Compound & Space group & Method & Result \\
\hline
monoclinic LiPb$_2$YTe$_4$ (lithium lead yttrium telluride) & P2/m, No. 10 & r2SCAN+rVV10 & volume 31.4 Å³ per atom \\
tetragonal YFe$_4$P$_2$ (yttrium iron phosphide) & P4$_2$/mnm, No. 136 & r2SCAN & nearest neighbours (Fe–P) 2.37 Å; nearest neighbours (Y–P) 2.87 Å \\
rhombohedral Hf$_6$O (hafnium oxide) & R$\bar{3}$, No. 148 & r2SCAN & states at the Fermi level per eV per atom of its element (Hf 5d) 0.27; states at the Fermi level per eV per atom of its element (O 2p) 0.006 \\
tetragonal SrAl$_2$Te$_4$ (strontium aluminum telluride) & I422, No. 97 & r2SCAN+rVV10 shifted to the HSE06 gap & refractive index at 589 nm (across c) 2.73; refractive index at 589 nm (along c) 2.99 \\